Computed values

## CuAl2 [I4/mcm], Mn-Mn pair (Mn on Cu's site), θ phase structure, 96-site supercell, 4.31 Å apart, on lattice sites 4.24 Å apart, sharing 2 host neighbours, antiparallel moments
DFT (r2SCAN) results
remark: not checked against measurements; the functionals find different magnetic states
energy of another magnetic state above this one (with parallel moments): 0.044 eV